Simulation summary

DFT-r2SCAN gives Sc5Co2PdIn2 (space group P4/mbm) a plasma frequency of 2.47 eV, a rms Fermi velocity of 2.81 ×10⁵ m/s, a resistivity times mean free path of 26.4 ×10⁻¹⁶ Ω m², a lowest plasma frequency of 2.10 eV, a highest plasma frequency of 3.08 eV and a resistivity times mean free path along best axis of 21.4 ×10⁻¹⁶ Ω m².
r²SCAN+rVV10 gives SrMnGaP (space group P4/nmm, #129) a plasma frequency of 4.78 eV, a rms Fermi velocity of 6.44 ×10⁵ m/s, a resistivity times mean free path of 19.2 ×10⁻¹⁶ Ω m², a lowest plasma frequency of 0.67 eV, a highest plasma frequency of 5.83 eV and a resistivity times mean free path along best axis of 13.3 ×10⁻¹⁶ Ω m².
DFT-r2SCAN gives Nb3W4Mo4 (space group C2/m) a plasma frequency of 6.87 eV, a rms Fermi velocity of 8.27 ×10⁵ m/s, a resistivity times mean free path of 9.07 ×10⁻¹⁶ Ω m², a lowest plasma frequency of 6.62 eV, a highest plasma frequency of 7.26 eV and a resistivity times mean free path along best axis of 8.00 ×10⁻¹⁶ Ω m².
DFT-r2SCAN gives TlNiUS3 (space group Cmcm, #63) a plasma frequency of 1.42 eV, a rms Fermi velocity of 2.65 ×10⁵ m/s, a resistivity times mean free path of 65.4 ×10⁻¹⁶ Ω m², a lowest plasma frequency of 0.27 eV, a highest plasma frequency of 2.33 eV and a resistivity times mean free path along best axis of 24.2 ×10⁻¹⁶ Ω m².
DFT-r2SCAN predicts that Ca2LaPt (space group Pnma, #62) has a plasma frequency of 1.79 eV, a rms Fermi velocity of 2.09 ×10⁵ m/s, a resistivity times mean free path of 34.7 ×10⁻¹⁶ Ω m², a lowest plasma frequency of 1.60 eV, a highest plasma frequency of 1.98 eV and a resistivity times mean free path along best axis of 27.7 ×10⁻¹⁶ Ω m².
DFT-r2SCAN predicts that Ti5Rh6Zn (space group Immm, #71) has a plasma frequency of 4.09 eV, a rms Fermi velocity of 3.46 ×10⁵ m/s, a resistivity times mean free path of 10.9 ×10⁻¹⁶ Ω m², a lowest plasma frequency of 2.70 eV, a highest plasma frequency of 5.92 eV and a resistivity times mean free path along best axis of 5.07 ×10⁻¹⁶ Ω m².
r²SCAN+rVV10 gives Ba2Ni2Ga (space group R-3m, #166) a plasma frequency of 3.54 eV, a rms Fermi velocity of 4.23 ×10⁵ m/s, a resistivity times mean free path of 18.4 ×10⁻¹⁶ Ω m², a lowest plasma frequency of 1.91 eV, a highest plasma frequency of 4.12 eV and a resistivity times mean free path along best axis of 14.3 ×10⁻¹⁶ Ω m².
DFT-r2SCAN gives Sr2Zn3Ga2 (space group C2/m, #12) a plasma frequency of 3.99 eV, a rms Fermi velocity of 5.06 ×10⁵ m/s, a resistivity times mean free path of 17.5 ×10⁻¹⁶ Ω m², a lowest plasma frequency of 2.53 eV, a highest plasma frequency of 5.15 eV and a resistivity times mean free path along best axis of 11.9 ×10⁻¹⁶ Ω m².
DFT-r2SCAN predicts that Mg2Rh3Sb2 (space group R3m, #160) has a plasma frequency of 3.81 eV, a rms Fermi velocity of 7.18 ×10⁵ m/s, a resistivity times mean free path of 24.8 ×10⁻¹⁶ Ω m², a lowest plasma frequency of 2.58 eV, a highest plasma frequency of 4.29 eV and a resistivity times mean free path along best axis of 19.6 ×10⁻¹⁶ Ω m².
DFT-r2SCAN gives Pd3Pt2In (space group P21/m) a plasma frequency of 4.38 eV, a rms Fermi velocity of 3.78 ×10⁵ m/s, a resistivity times mean free path of 11.5 ×10⁻¹⁶ Ω m², a lowest plasma frequency of 4.09 eV, a highest plasma frequency of 4.71 eV and a resistivity times mean free path along best axis of 10.5 ×10⁻¹⁶ Ω m².
DFT-r2SCAN predicts that Pt6ZnSn (space group P4/mmm, #123) has a plasma frequency of 4.21 eV, a rms Fermi velocity of 3.76 ×10⁵ m/s, a resistivity times mean free path of 11.1 ×10⁻¹⁶ Ω m², a lowest plasma frequency of 4.19 eV, a highest plasma frequency of 4.22 eV and a resistivity times mean free path along best axis of 11.0 ×10⁻¹⁶ Ω m².
r²SCAN+rVV10 predicts that La5Sn2Sb2 (space group Cmce, #64) has a plasma frequency of 1.61 eV, a rms Fermi velocity of 2.15 ×10⁵ m/s, a resistivity times mean free path of 44.0 ×10⁻¹⁶ Ω m², a lowest plasma frequency of 1.31 eV, a highest plasma frequency of 1.81 eV and a resistivity times mean free path along best axis of 36.6 ×10⁻¹⁶ Ω m².
DFT-r2SCAN predicts that Sc2ZrSnB (space group P4/mmm, #123) has a plasma frequency of 3.03 eV, a rms Fermi velocity of 4.11 ×10⁵ m/s, a resistivity times mean free path of 22.2 ×10⁻¹⁶ Ω m², a lowest plasma frequency of 2.89 eV, a highest plasma frequency of 3.30 eV and a resistivity times mean free path along best axis of 18.5 ×10⁻¹⁶ Ω m².
DFT-r2SCAN predicts that RhBiP (space group P21/c, #14) has a plasma frequency of 0.67 eV, a rms Fermi velocity of 2.80 ×10⁵ m/s, a resistivity times mean free path of 330 ×10⁻¹⁶ Ω m², a lowest plasma frequency of 0.60 eV, a highest plasma frequency of 0.75 eV and a resistivity times mean free path along best axis of 278 ×10⁻¹⁶ Ω m².
DFT-r2SCAN predicts that Sc4Ru2ZnGa (space group R-3m, #166) has a plasma frequency of 4.30 eV, a rms Fermi velocity of 4.70 ×10⁵ m/s, a resistivity times mean free path of 13.2 ×10⁻¹⁶ Ω m², a lowest plasma frequency of 4.29 eV, a highest plasma frequency of 4.32 eV and a resistivity times mean free path along best axis of 13.2 ×10⁻¹⁶ Ω m².
DFT-r2SCAN gives Cu2AsSe3 (space group Fdd2, #43) a plasma frequency of 1.65 eV, a rms Fermi velocity of 1.94 ×10⁵ m/s, a resistivity times mean free path of 40.5 ×10⁻¹⁶ Ω m², a lowest plasma frequency of 1.10 eV, a highest plasma frequency of 2.07 eV and a resistivity times mean free path along best axis of 29.2 ×10⁻¹⁶ Ω m².